DFT results

Within LAK ΔSCF on r²SCAN geometries, a Ta atom (bonded to 5 O at 1.83 to 2.18 Å; 3.3 Å into the amorphous Ta2O5 from the electrode's outer plane) in a stack of TiN(001)/a-Ta2O5/TiN(001) (+5.2 O/nm²) (remark: atoms' shifts narrowly missed their lab check; one small model of the interface; a final state screened by an electron from the metal, up to 1 eV under the poorly screened one; the shift's zero is unsure by a few tenths of an eV) is found to have a Ta 4f binding energy shift relative to the average in amorphous Ta2O5 at 3 to 5.5 Å from the metal of -0.18 eV. A Ta_Sn-N_O pair in rutile SnO2 (space group P42/mnm) (charge 0, atom: Ta with 1 N at 1.89 Å and 5 O at 2.01 to 2.15 Å, part of the defect) was studied in PBEsol ΔSCF on r²SCAN geometries (remark: such values missed their lab check, which had only other elements; the frozen core may make Ta's shifts 10 to 20% too large), where its Ta 4f core-level binding energy shift relative to substitutional Ta on the Sn site in charge state +1 equals -1.13 eV. Within r²SCAN ΔSCF, interstitial Ta in 4H-SiC (space group P63mc) (4H polytype, charge -1, atom: Ta with 6 C at 2.21 to 2.38 Å and 6 Si at 2.27 to 2.41 Å, part of the defect) (remark: such values missed their lab check, which had only other elements; the frozen core may make Ta's shifts 10 to 20% too large) is found to have a Ta 4f core-level binding energy shift relative to substitutional Ta on the Si site in charge state +1 of -4.71 eV, an initial-state contribution to the Ta 4f core-level shift relative to substitutional Ta on the Si site in charge state +1 of -4.41 eV and a Ta 4f XPS shift due to final-state effects (referenced to tantalum substituting for silicon in the +1 charge state) of -0.30 eV.